Computed values

Formula	Symmetry	Functional	Result
Li2TlPSe4	I-42m, tetragonal	r2SCAN+rVV10 shifted to the HSE06 gap	index of refraction at 589 nm for light polarized perpendicular to the c-axis 2.83; refractive index for 589 nm light polarised parallel to the c-axis 2.78
K2LiVBr6	C2/m, monoclinic	r2SCAN+U+rVV10	nearest-neighbour bond length d(V–Br) 2.54 Å; nearest-neighbour bond length d(Li–Br) 2.64 Å; nearest-neighbour bond length d(K–Br) 3.29 Å
SrMoSbO6	P-31c	HSE06	theoretical band gap 1.91 eV
SnNb3Se6	P6_322, hexagonal	r2SCAN	nearest-neighbour bond length d(Nb–Se) 2.60 Å; nearest-neighbour bond length d(Sn–Se) 2.94 Å